DFT results

crystal & space group & method & result \\
\hline
AuAlTe2 & P1 & r2SCAN+rVV10 & energy above hull 56 meV/atom; cohesive energy 3.43 eV/atom; density 6.51 g/cm³; formation energy with spin-orbit coupling -0.281 eV/atom \\
Ba4BiAsBr2 & P2/m & r2SCAN+rVV10 shifted to the HSE06 gap & refractive index at 589 nm (along b) 2.69; refractive index at 589 nm (at 7° from a) 2.88; refractive index at 589 nm (nearly perpendicular to the ab plane) 2.98 \\
MnAu5 & P4/mmm & r2SCAN & unscreened plasma energy of free electrons 7.34 eV; plasmonic quality −ε1/ε2 at 633 nm 1.9; sunlight absorbed by an opaque piece 25 %; daylight through a 10 nm film 48 %; width of hyperbolic range 0.00 eV; mean interband ε2 from 800 to 2500 nm 26 \\
Ca2Ru2Al & Immm & r2SCAN & wavelength (dip in reflectance) 420 nm; reflectance (dip in reflectance) 46 % \\
CaHf(PO4)2 & P-3m1 & r2SCAN & quadrupole coupling size (Hf) 1255 MHz; highest NQR line (Hf) 269 MHz; field gradient Vzz (P) -4.28 ×10²¹ V/m²; field gradient's asymmetry (P) 0.00 \\
SrPdP & P-6m2 & r2SCAN & plasma frequency 4.96 eV; rms Fermi velocity 7.20 ×10⁵ m/s; resistivity times mean free path 15.7 ×10⁻¹⁶ Ω m²; lowest plasma frequency 1.55 eV; highest plasma frequency 5.97 eV; resistivity times mean free path along best axis 11.2 ×10⁻¹⁶ Ω m² \\
Ti4IrIn & C2/m & r2SCAN & field gradient Vzz (In) -9.47 ×10²¹ V/m²; field gradient's asymmetry (In) 0.54; quadrupole coupling size (In) 177 MHz; highest NQR line (In) 28.7 MHz \\
delafossite CuCoO2 & R-3m & r2SCAN+U shifted to the HSE06 gap & computed onset above band gap 0.79 eV; onset of direct absorption at 10 per μm 3.22 eV; direct absorption at 589 nm 0.00 per μm; efficiency of an ideal solar cell 0.5 μm thick by direct absorption 2.0 % \\
Mg2CoRh5B2 & P4/mbm & r2SCAN & states at the Fermi level per eV per atom of its element (Co 3d) 0.96; states at the Fermi level per eV per atom of its element (Rh 4d) 0.51; states at the Fermi level per eV per atom of its element (B 2p) 0.14 \\
LaBS3 & P21/m & r2SCAN & electron density of states mass 2.1 m_e; effective density of conduction states at 300 K 7.4e+19 per cm³; distance to the next conduction band 0.78 eV; hole mass 0.64 m_e; hole density of states mass 1.2 m_e; effective density of valence states at 300 K 3.4e+19 per cm³ \\
Hf3Co2Zn3 & P-62m & r2SCAN & mean Bader charge (Hf) 1.42 e; mean Bader charge (Co) -1.38 e; mean Bader charge (Zn) -0.50 e \\
SrCeTi2O6 & I-42m & r2SCAN+U & resistivity times mean free path along worst axis 31.2 ×10⁻¹⁶ Ω m²; spin polarisation of current 100 % \\